Calculated properties

When BaGa2As2O7 in R32 is calculated with r2SCAN+rVV10, the modulus of rigidity is 18 GPa and the Young's modulus of elasticity is 49 GPa.

We ran HSE on ZnIn2Te4 in I-42m and found that its calculated minimum vertical gap between the valence and conduction bands is 1.45 eV. Experimentally, ZnIn2Te4 (I-4) has a smallest direct gap of 1.87 eV (reflectivity).